Simulation summary

Q: What does r2SCAN give for O7P2Si (C2/c)?
A: The bulk modulus is 118 GPa.

Q: What does r2SCAN give for Cr2W2N3 (P-3m1)?
A: The bulk modulus is 311 GPa.

Q: What does r2SCAN give for Gd2O5Ru (Pnma)?
A: The bulk modulus is 139 GPa.

Q: What does r2SCAN give for Nb2O3V (P4/mmm)?
A: The bulk modulus is 233 GPa.

Task: estimate the r2SCAN result for AlB4NO6 (F-43m).
Answer: bulk modulus 278 GPa

Q: What does PBEsol give for Mn8Nb3Sn4Ta (Pm-3m)?
A: The bulk modulus is 218 GPa.

Q: What does r2SCAN give for Fe7Co8Sn (R-3m)?
A: The bulk modulus is 192 GPa.

Q: What does r2SCAN give for CrMg2N4Ti (C2/m)?
A: The bulk modulus is 212 GPa.

Q: What does r2SCAN+U give for Fe2Ga2O8V (C2/m)?
A: The bulk modulus is 168 GPa.

Task: estimate the r2SCAN result for Mn4C3N (P-6m2).
Answer: bulk modulus 385 GPa

Task: estimate the r2SCAN+rVV10 result for CdCu2O2 (P-4c2).
Answer: bulk modulus 106 GPa

Task: estimate the r2SCAN result for BaMn3NiAs3 (P4/nmm).
Answer: bulk modulus 60 GPa

Q: What does r2SCAN give for MnPtS4 (Imma)?
A: The bulk modulus is 54 GPa.

Task: estimate the r2SCAN result for Fe6H (C2/m).
Answer: bulk modulus 170 GPa

Q: What does r2SCAN+rVV10 give for Bi12Rh3V (R-3)?
A: The bulk modulus is 74 GPa.

Task: estimate the r2SCAN+U result for Ag7AlF27Fe3Mg7O3 (P3).
Answer: bulk modulus 94 GPa